First-principles data

At the r2SCAN level, a (20$\bar{2}$1) slab of MoMn$_{4}$Ru$_{3}$ (P$\bar{6}$m2) shows a surface energy σ of 2.12 J m-2.
At the r2SCAN level, K$_{3}$TlAg$_{4}$F$_{16}$ (P422) shows a D$_{calc}$ of 4.71 g/cm³, an energy relative to competing phases of 48 meV per atom, a cohesive energy E$_{c}$ of 3.09 eV/atom and a total DOS at the Fermi energy of 0.43 per eV per atom.